trigonal Ta2Mo2CN3 (P3m1, no. 156), substitutional Bi impurity at the Mo site (site 1 of 2), 25% Bi doping by DFT (PBEsol) -> average distance from the dopant site to its 6 nearest neighbors 2.829 Å, atomic volume change ΔΩ/Ω0 11.75 %
trigonal tantalum molybdenum nitride TaMoN2 (P3m1, no. 156), substitutional C impurity at the N site (site 4 of 4), 6.25% C doping by r2SCAN meta-GGA (remark: doubtful: the cells may differ in a second way, such as a distortion that only some of them made, so their differences needn't come from the stated change) -> average distance from the dopant site to its 6 nearest neighbors 2.215 Å